First-principles data

Compound  Space group  Case  Functional  Remark  Result  measured
Ta<sub>6</sub>CN  P-31c  (2-1-12)-oriented surface  r²SCAN  -  surface energy 2.53 J/m²  -
FeSb<sub>4</sub>  C2/m  nonmagnetic calculation  r²SCAN  -  shear modulus 51.5 GPa; Young's modulus 127 GPa  -
BiHf  Cmcm  -  r²SCAN, with independent particles  -  film's extinction coefficient k at 365 nm 2.64; film's refractive index n at 365 nm 3.20  -
AlLa<sub>4</sub>LiO<sub>8</sub>  Cmmm  -  HSE  -  volume 12.8 Å³ per atom  -
MoLi<sub>5</sub>O<sub>5</sub>  C2/m  -  r²SCAN  -  volume 9.3 Å³ per atom  -
Zn2TiO4  Imma  -  HSE  -  computed band gap 3.16 eV  Zn2TiO4 (cubic inverse spinel, Fd-3m): optical gap 3.44 eV (direct Tauc plot, phase assigned within multiphase powder, diffuse reflectance Tauc plot)
ordered Mg<sub>0.8</sub>Zn<sub>0.2</sub>Te  R3m  (11-26)-oriented surface  r²SCAN+rVV10  -  surface energy 0.61 J/m²  -
SnCa<sub>3</sub>Se<sub>4</sub>  R-3m  temperature: 600, bands: hse06, carriers: holes, doping: 19  r²SCAN's bands fitted to HSE06's (with spin-orbit coupling)  -  band gap of the bands used, in HSE06 with spin-orbit coupling 1.99 eV  -
ZnBeSi<sub>2</sub>As<sub>4</sub>  I-4  temperature: 300, grain: 20  GGA-PBEsol  -  lattice thermal conductivity along c at 300 K by the Boltzmann equation in PBEsol 31.91 W/(m K)  -
Al<sub>2</sub>GaInO<sub>6</sub>  C2/c  temperature: 300, grain: 1  Boltzmann equation in r²SCAN  -  mean lattice thermal conductivity at 300 K by the Boltzmann equation in r2SCAN 6.30 W/(m K); lattice thermal conductivity in its worst direction at 300 K by the Boltzmann equation in r2SCAN 5.41 W/(m K); ratio of the best direction's lattice thermal conductivity to the worst's at 300 K by the Boltzmann equation in r2SCAN 1.42; mean width of the phonons, as a share of their frequency, at 300 K by the Boltzmann equation in r2SCAN 2.38 %; share of the lattice thermal conductivity that is tunnelling between modes at 300 K by the Boltzmann equation in r2SCAN 8.20 %; mean lattice thermal conductivity in grains of 1 nm at 300 K by the Boltzmann equation in r2SCAN 1.18 W/(m K)  -
In<sub>4</sub>GeSe<sub>4</sub>  Pa-3  -  r²SCAN  -  lattice thermal conductivity along a at 300 K by the Boltzmann equation in r2SCAN 2.85 W/(m K); lattice thermal conductivity along b at 300 K by the Boltzmann equation in r2SCAN 2.85 W/(m K); lattice thermal conductivity along c at 300 K by the Boltzmann equation in r2SCAN 2.85 W/(m K); free path beyond which half of the heat is carried at 300 K by the Boltzmann equation in r2SCAN 159.9 nm; mean lattice thermal conductivity with one isotope of each element at 300 K by the Boltzmann equation in r2SCAN 2.87 W/(m K); share of the heat-carrying phonons' scattering that is by four-phonon collisions at 300 K by the Boltzmann equation in r2SCAN 6.4 %  -
Tl4As2S5  Cm  -  HSE06+D3  -  computed band gap 1.41 eV  -
RhLi<sub>3</sub>H<sub>4</sub>  Cmcm  -  HSE  -  computed least direct gap 1.15 eV  -
Zn2Ni3O8  C2/m  -  r²SCAN+U  -  share of the heat-carrying phonons' scattering that is by four-phonon collisions at 300 K by the Boltzmann equation in r2SCAN+U 6.1 %  -
Mg<sub>2</sub>BaP<sub>2</sub>  P-3m1  -  r²SCAN+rVV10  -  volume 24.9 Å³ per atom  -
PaVO5  Pbcm  -  r²SCAN  -  magnetic moment 0.00 μB per atom  -
GaSrGe  P6<sub>3</sub>/mmc  -  r²SCAN  -  magnetic moment 0.00 μB per atom  -
Ca(N<sub>3</sub>)<sub>2</sub> (calcium diazide)  Fddd  -  r²SCANh, of the electrons alone, at long wavelengths  -  birefringence 0.372; refractive index 1.712  -
Al<sub>4</sub>PtLa  Cmcm  -  r²SCAN  -  plasma energy in r2SCAN 4.24 eV; resistivity at 300 K of a square wire 8 nm wide in r2SCAN 34.0 μΩ cm; phonon-limited resistivity at 77 K by Ziman's formula in r2SCAN 3.88 μΩ cm; Drude lifetime of the electrons at 300 K in r2SCAN 10.6 fs; rise of the phonon-limited resistivity with temperature at 300 K 0.368 % per K; ratio of the highest to the lowest resistivity by direction in r2SCAN 2.64  -
BeHg<sub>3</sub>S<sub>4</sub>  I-42m  -  rev-vdW-DF2  -  volume 22.5 Å³ per atom  -
Li2CdGeTe4  I-42m  -  r²SCAN+rVV10 with the gap of HSE06, with independent particles  -  highest principal long-wave refractive index 2.69; energy of the single oscillator that stands for its dispersion 4.1 eV  -
ordered Mg<sub>0.5</sub>Hg<sub>0.5</sub>S  P-4m2  -  DD-r²SCANH with spin-orbit coupling  -  computed band gap 2.51 eV  -
Ti4CuO2  Cmcm  -  phonons alone in r²SCAN, at 300 K  -  mean free path of electrons at 300 K in r2SCAN, with any correction for spin-orbit coupling 2.3 nm; phonon-limited resistivity at 300 K 74.05 μΩ cm  -
BaIn  Cmcm  -  rev-vdW-DF2  -  volume 39.3 Å³ per atom  -
W<sub>5</sub>Li<sub>7</sub>O<sub>16</sub>  P1  -  r²SCAN+U+rVV10  -  magnetic moment 0.00 μB per atom  -
ZnAgZr  I4mm  -  r²SCAN  -  density 8.17 g/cm³; energy above competing phases 100 meV/atom; cohesive energy 3.47 eV/atom; states at Fermi level 0.61 per eV per atom  -
LaGaOSe2  Pca21  -  strained cells' stresses (r²SCAN)  -  longitudinal modulus, as AMSET was given it 100 GPa  -
Ga<sub>5</sub>As<sub>3</sub>Te<sub>3</sub>  Pmm2  -  r²SCAN+rVV10  -  density 5.53 g/cm³; energy above competing phases 17 meV/atom; cohesive energy 3.29 eV/atom; states at Fermi level 0.01 per eV per atom  -
Bi<sub>2</sub>La<sub>2</sub>Ca  I4/mmm  -  r²SCAN, from the optical spectrum  -  plasma energy of the free electrons 1.98 eV  -
Tc<sub>2</sub>TaHf  Fm-3m  -  r²SCAN, from the optical spectrum  -  plasma energy of the free electrons 6.55 eV  -
ZnGeAsP  I2<sub>1</sub>2<sub>1</sub>2<sub>1</sub>  gap: HSE06, wavelength: 589, thickness: 500  r²SCAN with independent particles and HSE06's gap, where absorption reaches 1 per μm  by direct transitions alone, 0.19 eV above the indirect gap  photon energy at which absorption reaches 1 per μm 1.90 eV  -
TiCrSbO<sub>6</sub>  P4<sub>2</sub>nm  -  HSE  without scattering by spins  lattice thermal conductivity along a at 300 K by the Boltzmann equation in HSE06 19.64 W/(m K); lattice thermal conductivity along b at 300 K by the Boltzmann equation in HSE06 19.64 W/(m K); lattice thermal conductivity along c at 300 K by the Boltzmann equation in HSE06 21.86 W/(m K); mean lattice thermal conductivity with one isotope of each element at 300 K by the Boltzmann equation in HSE06 20.59 W/(m K); lattice thermal conductivity in its best direction at 300 K by the Boltzmann equation in HSE06 21.86 W/(m K)  -